Task: estimate the r²SCAN result for tetragonal Al₃MnPt₁₂ (P4/mmm, no. 123).
Answer: electrons per atom (filled shells, Mn 3d) 5.5, band centre from the Fermi level (filled shells, Mn 3d) -2.87 eV, electrons per atom (filled shells, Pt 5d) 9.0, band centre from the Fermi level (filled shells, Pt 5d) -3.60 eV, electrons per atom (filled shells, Al 3p) 2.1 and band centre from the Fermi level (filled shells, Al 3p) -5.06 eV